Compound  System  Theory  Remark  Initial-state In 1s binding-energy shift (relative to its element's mean in the defect-free film) [eV]  Initial-state In 1s binding-energy shift (relative to the same atom without the defect) [eV]
amorphous 2:1:3 indium-gallium-zinc oxide  In atom (neighbours O at 2.09, 2.12, 2.17 and 2.19 Å; H at 1.80 Å; nearest metal In at 3.29 Å; 1.8 Å from the defect) at an O vacancy holding one H (charge -1; as H on metal; the missing O was bonded to 3 In and 1 Zn; nearest metals In at 2.0 Å, Zn at 2.4 Å, In at 2.4 Å, In at 2.5 Å and Zn at 2.9 Å)  DFT-r2SCAN  not checked against measurements; a learned potential made the glass; metals trap two of the electrons, and in HSE06 such forms are almost never as stable as charge +1; includes a lasting rearrangement of the glass; without the cell's charged background, about 0.2 eV higher per unit of positive charge; with the core hole its sign may differ  0.54  0.30
low-density non-crystalline InGaZnO4 (mass density 5.24 g/cm³)  In atom (bonded to 6 O; 3.94 Å from the defect) at an O vacancy with one H 2.5 Å away (charge -1; as H on metal; the missing O was bonded to 1 In and 2 Zn; the metals nearest to the vacant site are Zn at 1.2 Å, In at 1.9 Å, Zn at 2.8 Å, Ga at 3.1 Å and Ga at 3.4 Å)  DFT-r2SCAN  not checked against measurements; a learned potential made the glass; metals trap two of the electrons, and in HSE06 such forms are almost never as stable as charge +1; without the cell's charged background, about 0.2 eV higher per unit of positive charge; with the core hole its sign may differ  -0.25  -0.33
amorphous indium gallium oxide with an atomic In:Ga ratio of 3:1  In atom (bonded to 5 O; 3.78 Å from the defect) at interstitial H (charge +1; as a hydroxyl; nearest metals In at 2.5 Å, In at 2.7 Å, In at 2.9 Å, In at 3.2 Å and In at 3.3 Å)  DFT-r2SCAN  not checked against measurements; a learned potential made the glass; without the cell's charged background, about 0.2 eV higher per unit of positive charge; with the core hole its sign may differ  -0.08  -0.05
amorphous indium zinc oxide with an atomic In:Zn ratio of 1:3  In atom (bonded to 5 O; 3.13 Å from the defect) at an O vacancy holding one H (charge -1; as H on metal; the missing O was bonded to 1 In and 3 Zn; nearest metals Zn at 1.9 Å, Zn at 2.0 Å, Zn at 2.1 Å, In at 2.2 Å and Zn at 3.1 Å)  DFT-r2SCAN  not checked against measurements; a learned potential made the glass; it may ionize in a larger cell; metals trap two of the electrons, and in HSE06 such forms are almost never as stable as charge +1; without the cell's charged background, about 0.2 eV higher per unit of positive charge; with the core hole its sign may differ  0.20  -0.03
amorphous indium gallium oxide with an atomic In:Ga ratio of 1:5  In atom (bonded to 5 O; 3.01 Å from the defect) at interstitial H (charge -1; as a hydroxyl; nearest metals Ga at 2.6 Å, Ga at 2.6 Å, Ga at 2.7 Å, Ga at 2.8 Å and Ga at 3.0 Å)  DFT-r2SCAN  not checked against measurements; a learned potential made the glass; metals trap two of the electrons, and in HSE06 such forms are almost never as stable as charge +1; includes a lasting rearrangement of the glass; without the cell's charged background, about 0.2 eV higher per unit of positive charge; with the core hole its sign may differ  0.14  0.18
amorphous In-Zn oxide (In:Zn = 1:2)  In atom (bonded to 4 O and 1 H; to 5 O without the defect; 1.86 Å from the defect) at an O vacancy holding two H (charge 0; as two H on metals; the missing O was bonded to 2 In and 1 Zn; nearest metals Zn at 1.8 Å, In at 1.9 Å, In at 2.4 Å, In at 3.1 Å and Zn at 3.6 Å)  DFT-r2SCAN  not checked against measurements; a learned potential made the glass; with the core hole its sign may differ  0.70  0.77
In2O3 with an amorphous structure  In atom (bonded to 6 O; 2.92 Å from the defect) at interstitial H (charge -1; as a hydroxyl; nearest metals In at 2.5 Å, In at 2.6 Å, In at 2.7 Å, In at 2.8 Å and In at 2.9 Å)  DFT-r2SCAN  not checked against measurements; a learned potential made the glass; it may ionize in a larger cell; metals trap two of the electrons, and in HSE06 such forms are almost never as stable as charge +1; includes a lasting rearrangement of the glass; without the cell's charged background, about 0.2 eV higher per unit of positive charge; with the core hole its sign may differ  -0.12  0.13
amorphous 10:1:1 indium-gallium-zinc oxide  In atom (bonded to 5 O; to 7 O without the defect; 2.50 Å from the defect) at an O vacancy (charge +2; the missing O was bonded to 2 In and 2 Zn; nearest metals Zn at 2.2 Å, In at 2.3 Å, In at 2.5 Å, Zn at 2.5 Å and In at 3.4 Å)  DFT-r2SCAN  not checked against measurements; a learned potential made the glass; without the cell's charged background, about 0.2 eV higher per unit of positive charge; with the core hole its sign may differ  0.40  0.31
amorphous indium gallium oxide with an atomic In:Ga ratio of 1:1  In atom (bonded to 5 O; to 6 O without the defect; 3.83 Å from the defect) at an O vacancy holding one H (charge -1; as H on metal; the missing O was bonded to 1 In and 2 Ga; nearest metals Ga at 1.7 Å, In at 2.0 Å, Ga at 3.0 Å, Ga at 3.5 Å and Ga at 3.5 Å)  DFT-r2SCAN  not checked against measurements; a learned potential made the glass; it may ionize in a larger cell; metals trap two of the electrons, and in HSE06 such forms are almost never as stable as charge +1; includes a lasting rearrangement of the glass; without the cell's charged background, about 0.2 eV higher per unit of positive charge; with the core hole its sign may differ  -0.22  -0.57
amorphous 4:1:1 indium-gallium-zinc oxide  In atom (bonded to 5 O; 2.58 Å from the defect) at interstitial H (charge -1; as a hydroxyl; nearest metals Ga at 2.5 Å, Ga at 2.5 Å, In at 2.6 Å, In at 2.7 Å and In at 2.8 Å)  DFT-r2SCAN  not checked against measurements; a learned potential made the glass; the structure isn't a minimum in HSE06; metals trap two of the electrons, and in HSE06 such forms are almost never as stable as charge +1; without the cell's charged background, about 0.2 eV higher per unit of positive charge; with the core hole its sign may differ  0.45  0.41
amorphous indium zinc oxide with an atomic In:Zn ratio of 5:1  In atom (bonded to 6 O; 3.90 Å from the defect) at an O vacancy (charge +2; the missing O was bonded to 1 In and 2 Zn; nearest metals In at 2.2 Å, Zn at 2.3 Å, Zn at 2.5 Å, In at 3.2 Å and In at 3.7 Å)  DFT-r2SCAN  not checked against measurements; a learned potential made the glass; without the cell's charged background, about 0.2 eV higher per unit of positive charge; with the core hole its sign may differ  -0.17  0.04
amorphous indium zinc oxide with an atomic In:Zn ratio of 2:1  In atom (bonded to 6 O; 3.85 Å from the defect) at interstitial H (charge -1; as a hydroxyl; nearest metals In at 2.2 Å, In at 2.5 Å, Zn at 2.5 Å, In at 2.9 Å and Zn at 3.2 Å)  DFT-r2SCAN  not checked against measurements; a learned potential made the glass; it may ionize in a larger cell; metals trap two of the electrons, and in HSE06 such forms are almost never as stable as charge +1; without the cell's charged background, about 0.2 eV higher per unit of positive charge; with the core hole its sign may differ  -0.34  0.04
amorphous 3:2:1 indium-gallium-zinc oxide  In atom (bonded to 5 O; 2.69 Å from the defect) at interstitial H (charge -1; as a hydroxyl; nearest metals Ga at 2.6 Å, In at 2.7 Å, In at 2.8 Å, In at 3.0 Å and In at 3.4 Å)  DFT-r2SCAN  not checked against measurements; a learned potential made the glass; it may ionize in a larger cell; metals trap two of the electrons, and in HSE06 such forms are almost never as stable as charge +1; without the cell's charged background, about 0.2 eV higher per unit of positive charge; with the core hole its sign may differ  -0.01  0.17
amorphous In-Ga-Zn oxide (In:Ga:Zn = 3:1:2)  In atom (bonded to 6 O; 2.59 Å from the defect) at interstitial H (charge -1; as a hydroxyl; nearest metals In at 2.5 Å, In at 2.6 Å, Zn at 2.6 Å, Zn at 2.7 Å and Zn at 2.7 Å)  DFT-r2SCAN  not checked against measurements; a learned potential made the glass; metals trap two of the electrons, and in HSE06 such forms are almost never as stable as charge +1; includes a lasting rearrangement of the glass; without the cell's charged background, about 0.2 eV higher per unit of positive charge; with the core hole its sign may differ  -0.32  0.17
amorphous 1:2:1 indium-gallium-zinc oxide  In atom (bonded to 5 O; 3.32 Å from the defect) at an O vacancy (charge +2; the missing O was bonded to 2 In, 1 Ga and 1 Zn; nearest metals In at 2.3 Å, In at 2.5 Å, Ga at 2.5 Å, Zn at 2.5 Å and In at 3.3 Å)  DFT-r2SCAN  not checked against measurements; a learned potential made the glass; without the cell's charged background, about 0.2 eV higher per unit of positive charge; with the core hole its sign may differ  0.42  0.28
amorphous In-Ga-Zn oxide (In:Ga:Zn = 3:1:1)  In atom (bonded to 6 O; to 5 O without the defect; 3.12 Å from the defect) at an O vacancy holding two H (charge +2; as one H on metal and a hydroxyl; the missing O was bonded to 4 In; nearest metals In at 2.1 Å, In at 2.5 Å, In at 2.6 Å, In at 3.1 Å and In at 3.7 Å)  DFT-r2SCAN  not checked against measurements; a learned potential made the glass; without the cell's charged background, about 0.2 eV higher per unit of positive charge; with the core hole its sign may differ  0.36  -0.09
amorphous 4:2:3 indium-gallium-zinc oxide  In atom (bonded to 6 O; to 5 O without the defect; 3.67 Å from the defect) at an O vacancy holding two H (charge 0; as two H on metals; the missing O was bonded to 1 In, 1 Ga and 2 Zn; nearest metals Ga at 1.6 Å, Zn at 1.9 Å, In at 2.5 Å, Zn at 2.7 Å and Zn at 3.4 Å)  DFT-r2SCAN  not checked against measurements; a learned potential made the glass; with the core hole its sign may differ  -0.23  -0.11
amorphous indium zinc oxide with an atomic In:Zn ratio of 1:1  In atom (bonded to 6 O; 3.35 Å from the defect) at an O vacancy with one H 2.2 Å away (charge -1; as H on metal; the missing O was bonded to 2 In and 1 Zn; the metals nearest to the vacant site are In at 1.6 Å, In at 1.8 Å, Zn at 2.3 Å, In at 3.2 Å and In at 3.3 Å)  DFT-r2SCAN  not checked against measurements; a learned potential made the glass; the structure isn't a minimum in HSE06; it may ionize in a larger cell; metals trap two of the electrons, and in HSE06 such forms are almost never as stable as charge +1; without the cell's charged background, about 0.2 eV higher per unit of positive charge; with the core hole its sign may differ  -0.08  -0.22
amorphous 2:1:2 indium-gallium-zinc oxide  In atom (bonded to 6 O; to 5 O without the defect; 2.68 Å from the defect) at interstitial H (charge +1; as a hydroxyl; nearest metals Ga at 2.5 Å, Ga at 2.5 Å, Zn at 2.6 Å, In at 2.7 Å and In at 2.7 Å)  DFT-r2SCAN  not checked against measurements; a learned potential made the glass; includes a lasting rearrangement of the glass; without the cell's charged background, about 0.2 eV higher per unit of positive charge; with the core hole its sign may differ  0.41  0.06
amorphous In-Ga-Zn oxide (In:Ga:Zn = 5:1:3)  In atom (bonded to 5 O; 2.75 Å from the defect) at interstitial H (charge +1; as a hydroxyl; nearest metals Zn at 2.3 Å, Zn at 2.4 Å, Zn at 2.6 Å, In at 2.8 Å and Zn at 3.0 Å)  DFT-r2SCAN  not checked against measurements; a learned potential made the glass; without the cell's charged background, about 0.2 eV higher per unit of positive charge; with the core hole its sign may differ  0.27  0.20
amorphous 1:4:1 indium-gallium-zinc oxide  In atom (bonded to 6 O; 3.41 Å from the defect) at an O vacancy holding two H (charge +2; as one H on metal and a hydroxyl; the missing O was bonded to 2 Ga and 1 Zn; nearest metals Ga at 1.9 Å, Ga at 2.2 Å, Zn at 2.6 Å, Ga at 3.0 Å and Ga at 3.6 Å)  DFT-r2SCAN  not checked against measurements; a learned potential made the glass; without the cell's charged background, about 0.2 eV higher per unit of positive charge; with the core hole its sign may differ  -0.13  0.05
amorphous indium zinc oxide with an atomic In:Zn ratio of 1:5  In atom (bonded to 5 O; 2.51 Å from the defect) at interstitial H (charge +1; as a hydroxyl; nearest metals Zn at 2.3 Å, Zn at 2.4 Å, In at 2.5 Å, In at 2.7 Å and Zn at 2.9 Å)  DFT-r2SCAN  not checked against measurements; a learned potential made the glass; without the cell's charged background, about 0.2 eV higher per unit of positive charge; with the core hole its sign may differ  0.26  0.05
amorphous indium gallium oxide with an atomic In:Ga ratio of 2:1  In atom (bonded to 5 O; 2.95 Å from the defect) at interstitial H (charge +1; as a hydroxyl; nearest metals Ga at 2.2 Å, Ga at 2.5 Å, In at 2.7 Å, In at 2.8 Å and Ga at 2.8 Å)  DFT-r2SCAN  not checked against measurements; a learned potential made the glass; without the cell's charged background, about 0.2 eV higher per unit of positive charge; with the core hole its sign may differ  -0.05  0.03
amorphous 1:3:2 indium-gallium-zinc oxide  In atom (bonded to 6 O; 3.08 Å from the defect) at interstitial H (charge -1; as a hydroxyl; nearest metals Ga at 2.4 Å, Zn at 2.5 Å, In at 2.6 Å, Zn at 2.8 Å and Zn at 2.8 Å)  DFT-r2SCAN  not checked against measurements; a learned potential made the glass; metals trap two of the electrons, and in HSE06 such forms are almost never as stable as charge +1; without the cell's charged background, about 0.2 eV higher per unit of positive charge; with the core hole its sign may differ  -0.54  -0.19